Simulation summary

Within DFT-HSE06, Sn on Hf's site in monoclinic HfO2 in P21/c (net spin 1 μB at charge +1 and 0 μB at charge 0) (remark: the host also self-traps holes; from an extrapolated curve; such barriers missed their lab check, and real ones can be far lower) is found to have a classical thermal barrier for hole capture from the 1D configuration-coordinate model, starting charge state 0 of 0.16 eV and a hole capture barrier from Marcus theory (initial charge state 0) of 0.18 eV.